Simulation summary

monoclinic C5Si3 (No. 6) by r2SCAN meta-GGA => mean distance from the C site to its 4 nearest neighbours 1.791 Å